First-principles data

compound & space group & theory & Fermi-level DOS projected onto Nb 4d orbitals (per eV per Nb atom) & Fermi-level DOS projected onto V 3d orbitals (per eV per V atom) & Fermi-level DOS projected onto Se 4p orbitals (per eV per Se atom) & Fermi-level DOS projected onto S 3p orbitals (per eV per S atom) \\
\hline
NbV$_{2}$Se$_{2}$S$_{4}$ & P3m1 & r2SCAN+rVV10 & 0.50 & 0.34 & 0.10 & 0.026 \\